First-principles data

[r2SCAN+rVV10] amorphous Si3N4 with surface densities of 4.3 NH2 and 4.3 NH per nm², reaction N-H* + Mo(NMe2)4 → N-Mo(NMe2)3* + HNMe2 (Mo(NMe2)4 = tetrakis(dimethylamido)molybdenum), 1.16 nm² supercell (remark: its edge-sharing tetrahedra may be unusually reactive; one patch of a glass that a learned potential made; the slab has a lower form): Mo-N distance of the bond formed in the reaction, in the product geometry = 1.99 Å
[r2SCAN+rVV10] TiN(111) capped with a complete NH layer in place of the next N layer, reaction N-H* + MoO2Cl2 → N-MoO2Cl* + HCl, 0.93 nm² supercell: Mo-N distance of the bond formed in the reaction, in the product geometry = 1.86 Å
[r2SCAN+rVV10] (3 NH2 + 1 NH3) per 4 top Al atoms on AlN(0001), reaction Mo(cht)(CO)3 → Mo(cht)(CO)2* + CO (Mo(cht)(CO)3 = tricarbonyl(cycloheptatriene)molybdenum), 1.00 nm² supercell (remark: the polar slab has an unscreened field): Mo-N distance of the bond formed in the reaction, in the product geometry = 2.53 Å
[r2SCAN+rVV10] aminated monoclinic HfO2(001), with 3.8 bridging NH2 and 3.8 bridging OH per nm², reaction N-H* + MoO2Cl2 → N-MoO2Cl* + HCl (first ligand exchange), 1.06 nm² cell: Mo–N distance for the bond formed in the reaction, in the product = 1.96 Å